Crystal  Symmetry  System  Method  Electron-phonon coupling constant λ  Electronic mean free path ℓ at room temperature [nm]
Ga4N3As  P3m1, no. 156  +3% biaxial strain parallel to (10-10), zero out-of-plane strain  DFT (PBEsol)  0.319  14.68
Ti2Mo  C2/m, no. 12  -  DFT (r2SCAN)  1.294  1.591